| compound | symmetry | theory | result | experimental value |
|---|---|---|---|---|
| tetragonal NaSr2NdTi4O12 | P-42m, tetragonal | r2SCAN+rVV10 | density 5.22 g/cm³; energy above competing phases 17 meV/atom | - |
| orthorhombic TmTaB4 | Pbam, orthorhombic | r²SCAN | density 10.18 g/cm³; energy above competing phases 139 meV/atom; states at Fermi level 0.13 per eV per atom | - |
| orthorhombic AlSiP3 | Pnma, orthorhombic | r²SCAN | density 2.77 g/cm³; energy above competing phases 13 meV/atom; cohesive energy 4.07 eV/atom | - |
| orthorhombic Zn2SiO4 | Pnma, orthorhombic | r²SCAN | density 5.01 g/cm³; energy above competing phases 61 meV/atom; cohesive energy 4.88 eV/atom | Zn2SiO4 (willemite, R-3): density 4 g/cm³ (specific gravity of mineral) |
| orthorhombic MgCd2Se3 | Imm2, orthorhombic | r2SCAN+rVV10 | density 4.88 g/cm³; energy above competing phases 9 meV/atom; cohesive energy 3.06 eV/atom | - |
| wurtzite CdSe | P63mc | r²SCAN | density 5.51 g/cm³; energy above competing phases -416 meV/atom; cohesive energy 2.56 eV/atom | density 5.66 g/cm³, cohesive energy 2.46 eV per atom (Born-Haber cycle) |
| spinel MgIn2O4 | - | r2SCAN+U | density 5.90 g/cm³; energy above competing phases 39 meV/atom | - |
| tetragonal Y2Sc2Ge2O | I4/mmm, tetragonal | r²SCAN | density 5.13 g/cm³; energy above competing phases -24 meV/atom; cohesive energy 5.49 eV/atom; states at Fermi level 0.35 per eV per atom | - |
| rhombohedral InGeTe2 | R-3m, rhombohedral | r2SCAN+rVV10 | density 6.60 g/cm³; energy above competing phases 91 meV/atom; cohesive energy 3.12 eV/atom; states at Fermi level 0.38 per eV per atom | - |
| tetragonal AgBiTe2 | I-42d, tetragonal | r2SCAN+rVV10 | density 6.31 g/cm³; energy above competing phases 184 meV/atom; cohesive energy 2.69 eV/atom | AgBiTe2 (phase not stated): density 8.14 g/cm³ (X-ray density) |
| orthorhombic Ca2Au3In5 | Cmc21, orthorhombic | r2SCAN+rVV10 | density 9.06 g/cm³; energy above competing phases -2 meV/atom; cohesive energy 3.49 eV/atom; states at Fermi level 0.39 per eV per atom | - |
| orthorhombic Ca3Sn2O7 | Cmc21, orthorhombic | r2SCAN+rVV10 | density 5.03 g/cm³; energy above competing phases 27 meV/atom; cohesive energy 5.48 eV/atom | - |
| cubic Rb2HgAsI6 | Fm-3m, cubic | r2SCAN+rVV10 | density 4.91 g/cm³; energy above competing phases 65 meV/atom; cohesive energy 2.18 eV/atom; states at Fermi level 0.19 per eV per atom | - |
| rock-salt CaO | Fm-3m, cubic | r2SCAN+rVV10 | density 3.41 g/cm³; energy above competing phases -976 meV/atom; cohesive energy 5.81 eV/atom | density 3.4 g/cm³ (298 K), cohesive energy 254 kcal/mol (six-coordinate structure) |
| PbSc2Se4 | Pnma | r2SCAN+rVV10 | density 5.96 g/cm³; energy above competing phases 5 meV/atom; cohesive energy 4.77 eV/atom | PbSc2Se4 (orthorhombic): density 5.9808 g/cm³ (calculated from lattice parameters, X-ray diffraction) |
| InGeTe3 | P-31m | r²SCAN | density 5.65 g/cm³; energy above competing phases -22 meV/atom; cohesive energy 2.90 eV/atom | - |
| hexagonal AlB2 | P6/mmm, hexagonal | r2SCAN+rVV10 | density 3.19 g/cm³; energy above competing phases 16 meV/atom; cohesive energy 5.50 eV/atom; states at Fermi level 0.12 per eV per atom | density 3.19 g/cm³ (hexagonal, X-ray) |
| Pd4AuBi | C2/m | DFT-LDA | density 14.36 g/cm³; energy above competing phases 30 meV/atom; states at Fermi level 0.46 per eV per atom | - |
| triclinic Fe9Ga7O24 | P1, triclinic | r2SCAN+U | density 5.43 g/cm³; energy above competing phases 18 meV/atom | - |
| orthorhombic TaPt2 | Immm, orthorhombic | r²SCAN | density 20.03 g/cm³; energy above competing phases 18 meV/atom; cohesive energy 7.20 eV/atom; states at Fermi level 0.50 per eV per atom | - |
| monoclinic BiClF2 | P21/m, monoclinic | r2SCAN+rVV10 | density 6.89 g/cm³; energy above competing phases 6 meV/atom; cohesive energy 3.59 eV/atom | - |
| cubic Ca3Bi4O12 | Im-3m, cubic | r²SCAN | density 6.45 g/cm³; energy above competing phases 212 meV/atom; cohesive energy 4.18 eV/atom; states at Fermi level 0.08 per eV per atom | - |
| Ti2WPd | P4/mmm | r²SCAN | density 10.20 g/cm³; energy above competing phases -2 meV/atom; cohesive energy 5.71 eV/atom; states at Fermi level 0.63 per eV per atom | - |
| Zr6AuBi2 | P-62m | r²SCAN | density 9.29 g/cm³; energy above competing phases -25 meV/atom; cohesive energy 5.14 eV/atom; states at Fermi level 0.63 per eV per atom | - |
| monoclinic ScTi2O5 | C2/c, monoclinic | r²SCAN | density 4.12 g/cm³; energy above competing phases 17 meV/atom; cohesive energy 6.88 eV/atom; states at Fermi level 0.19 per eV per atom | - |
| monoclinic Si2TeS2 | Cc, monoclinic | r2SCAN+rVV10 | density 2.73 g/cm³; energy above competing phases 317 meV/atom; cohesive energy 3.83 eV/atom | - |
| sulvanite-type Cu3TaSe4 | P-43m, cubic | r²SCAN | density 6.27 g/cm³; energy above competing phases -90 meV/atom; cohesive energy 4.32 eV/atom | - |
| tetragonal AuInSe2 | I-42m, tetragonal | r²SCAN | density 6.74 g/cm³; energy above competing phases -9 meV/atom; cohesive energy 3.19 eV/atom | - |
| orthorhombic InGaSeS2 | Cmc21, orthorhombic | r2SCAN+rVV10 | density 4.66 g/cm³; energy above competing phases -7 meV/atom; cohesive energy 3.66 eV/atom | - |
| YbTl3 | Pm-3m | r²SCAN | density 12.06 g/cm³; energy above competing phases -17 meV/atom; cohesive energy 2.36 eV/atom | - |
| trigonal K2BaBi3O9 | P-3m1, trigonal | r²SCAN | density 7.15 g/cm³; energy above competing phases 0 meV/atom; cohesive energy 3.92 eV/atom; states at Fermi level 0.05 per eV per atom | - |
| Ni7Ir3 | C2/m | r²SCAN | density 13.83 g/cm³; energy above competing phases 50 meV/atom; cohesive energy 5.36 eV/atom; states at Fermi level 1.22 per eV per atom | - |